DFT results

Task: estimate the hybrid DFT (HSE06) result for half-Heusler TiPtSn (space group F-43m).
Answer: theoretical band gap 1.33 eV

Q: What does DFT (r2SCAN) give for CeRu₃C (space group Pm3̄m)?
A: The formation energy is -0.26 eV per atom.

Q: What does r2SCAN+rVV10 give for the (101) tetragonal Ni$_{2}$B surface (space group I4/mcm, No. 140) (spin polarisation off)?
A: The work function is 4.97 eV.

Q: What does DFT (r2SCAN) give for the (110) surface of antiperovskite Ca3SnO (space group Pm-3m)?
A: The ionization potential is 1.86 eV.

Q: What does r2SCAN+rVV10 give for NiInAsO6 (space group P42nm)?
A: The formation energy is -1.25 eV per atom.

Q: What does DFT (r2SCAN) give for orthorhombic ordered Ga$_{1.5}$Al$_{0.5}$O$_{3}$ (space group Pna2$_{1}$, No. 33)?
A: The net magnetic moment is 0.00 μB per atom.

Q: What does DFT (r2SCAN) give for the (0001) trigonal ThCu$_{2}$P$_{2}$ surface (space group P$\bar{3}$m1, No. 164)?
A: The ionization potential is 4.51 eV.

Q: What does r2SCAN+rVV10 give for the (103) surface of Ce2MoN3 (space group Immm)?
A: The surface energy is 1.91 J/m².